DFT results

Within r2SCAN ΔSCF on r2SCAN+rVV10 geometries, a C atom (in C3H8N; bonded to 2 H, N and C) of the adsorbed product of the step Hf(NEtMe)4 → Hf(NEtMe)3* + NEtMe* on clean β-Si3N4(0001) surface (adsorption density 0.67 nm⁻²) (remark: its lab check passed, but had no case like this; the surface is metastable, as it has a lower form; the product may have lower forms) is found to have a core-level C 1s binding energy (from the vacuum level of the adsorbate-free surface, calibrated to one measured line) of 290.84 eV.

Within r2SCAN ΔSCF on r2SCAN+rVV10 geometries, a C atom (in C12H29HfN3; bonded to H, N and C) of the adsorbed product of the step O-Hf(NEt2)3* + H → O-Hf(NEt2)2(NEtCHMe)* + H2 (earlier: Hf(NEt2)4 binds at O-H and loses NEt2 as HNEt2) on α-cristobalite SiO2(101) with 4.9 Q³ silanols/nm² (adsorption density 0.61 nm⁻²) (remark: its lab check passed, but had no case like this; the product may have lower forms; about the mean of a spin-split line) is found to have a core-level C 1s binding energy (from the vacuum level of the adsorbate-free surface, calibrated to one measured line) of 289.91 eV.